When the S<sub>Ge</sub>-Bi<sub>Ge</sub> associate in diamond-cubic germanium (Fd-3m, No. 227) (at the measured lattice, charge 0, spin 1/2, about Cs symmetry, nucleus: Ge with 3 Ge at 2.44 to 2.47 Å and 1 S at 2.67 Å, with the most spin) is calculated with HSE06 (remark: this charge is never the stable one; sensitive to the k-mesh; the isotropic part lacks core polarization), the ⁷³Ge Fermi contact hyperfine interaction is -226 MHz and the ⁷³Ge axial hyperfine parameter b (defined by A∥ = a + 2b) is -15.2 MHz. We ran DD-PBE0 on HSE06 geometries on Hg<sub>Ge</sub> in argutite (germanium dioxide) (charge +1, spin 1/2, about D2h symmetry, nucleus: Ge with 6 O at 1.83 to 1.91 Å, 3.5 Å from the atom with the most spin, mean of 4 alike) (remark: the isotropic part lacks core polarization) and found that its ⁷³Ge Fermi contact hyperfine interaction is 4.74 MHz and its ⁷³Ge axial hyperfine parameter b (defined by A∥ = a + 2b) is -0.35 MHz.